First-principles data

[PBEsol] TaNbSe8 (P422): average volume per atom = 22.0 Å3/atom
[PBEsol] Sb2AlP2As (P3m1): average volume per atom = 27.9 Å3/atom
[PBE] PbTiO2Se (Pmm2): harmonic average of the effective mass of holes over crystal directions = 0.312 m_0
[vdW-DF-cx] CdCoF4 (Cmmm): formation energy from the elements = -1.98 eV atom⁻¹
[LDA] Al2PCl2Br (P2/m), sheared by +3% between the [001] and [010] axes (remark: doubtful: the cell may not be fully relaxed): theoretical energy band gap = 1.77 eV
[PBEsol] LaCuS2 (P2_1/c), +1% axial strain in the [010] direction: harmonic average of the effective mass of holes over crystal directions = 0.449 m_0, ΔE vs. the undeformed cell = 0.682 meV atom⁻¹, uniaxial stress (tension positive) = 1.148 GPa
[PW91] D022 NbAl3 (I4/mmm), +1.2% uniaxial strain along [001]: average volume per atom = 16.2 Å3/atom
[PBE] SrFe2ZrO6 (Imm2) (remark: doubtful: it includes the strain energy of another functional's geometry): formation energy from the elements = -2.23 eV atom⁻¹